## CdZnO2 in Cm
r2SCAN meta-GGA results
electrons per atom (filled shells, Cd 4d): 9.9
band centre from the valence band top (filled shells, Cd 4d): -6.96 eV
electrons per atom (filled shells, Zn 3d): 9.9
band centre from the valence band top (filled shells, Zn 3d): -4.67 eV
electrons per atom (filled shells, O 2p): 5.3
band centre from the valence band top (filled shells, O 2p): -2.53 eV

## BiMnIrO6 in P42nm
HSE06 hybrid DFT results
sizes of the largest moments within atomic spheres (Mn): 3.47 μB
sizes of the largest moments within atomic spheres (Ir): 0.51 μB

## Mg5Al in P-62m
r2SCAN meta-GGA results
volume: 21.3 Å³ per atom

## SrAg(CO3)2 in C2/c
r2SCAN meta-GGA results
mean electron mass: 3.80 electron masses

## MnFePt6 in P4/mmm
r2SCAN meta-GGA results
interband ε2 (3 eV): 20
interband ε2 (5 eV): 5.7

## RaNiCm2O5 in Immm
r2SCAN+U shifted to the HSE06 gap results
onset of direct absorption at 1 per μm: 4.14 eV
calculated onset above band gap: 0.41 eV
onset of direct absorption at 10 per μm: 4.56 eV
direct absorption at 589 nm: 0.00 per μm
efficiency of an ideal solar cell 0.5 μm thick by direct absorption: 0.0 %

## FeNiRh in I4mm
r2SCAN meta-GGA results
log moment slope with log volume: 0.43
hydrostatic bulk modulus: 205 GPa

## C11H11BrN2O2 in P21
r2SCAN+rVV10 results
electrons per atom (filled shells, C 2p): 2.7
band centre from the valence band top (filled shells, C 2p): -4.59 eV
electrons per atom (filled shells, H 1s): 0.7
band centre from the valence band top (filled shells, H 1s): -5.60 eV
electrons per atom (filled shells, O 2p): 4.7
band centre from the valence band top (filled shells, O 2p): -2.75 eV

## La2AgO4 in I4/mmm
r2SCAN meta-GGA results
elastic constant (C11): 274 GPa
elastic constant (C12): 127 GPa
elastic constant (C13): 55.5 GPa
elastic constant (C33): 189 GPa
elastic constant (C44): 28.7 GPa
elastic constant (C66): 93.6 GPa

## C16H11AgF2N3O2P in P-1
r2SCAN+rVV10 results
bulk over shear modulus: 2.35
longitudinal sound speed: 4.23 km/s
transverse sound speed: 2.20 km/s
mean sound speed: 2.47 km/s
Debye temperature: 330 K
minimum lattice thermal conductivity: 0.97 W/(m K)

## Ag3Ga4 in P-1
r2SCAN meta-GGA results
unscreened plasma energy of free electrons: 6.70 eV
least unscreened plasma energy over polarisations: 5.90 eV
lowest plasmon: 11.83 eV
plasmonic quality −ε1/ε2 at 633 nm: 0.86
sunlight absorbed by an opaque piece: 23 %
daylight through a 10 nm film: 15 %

## BaZn in P63/mmc
r2SCAN+rVV10 results
nearest neighbours (Zn–Zn): 2.69 Å
nearest neighbours (Ba–Zn): 3.40 Å